- h-boron nitride, Be at the B position adjacent to Be at the B position (Be_B–Be_B), at the measured lattice, charge 0, spin 1, about C1 symmetry, nucleus: B with 3 N at 1.44 to 1.46 Å, 3.97 Å from the atom with the most spin: HSE06 nuclear quadrupole coupling constant of ¹¹B 3.74 MHz, nuclear quadrupole coupling asymmetry η 0.14, atomic spin population (Voronoi partitioning) -0.006 electrons, net s-electron spin within the atom's projector augmented-wave sphere -0.004 electrons, p contribution to the site's PAW-sphere spin magnetisation -0.014 electrons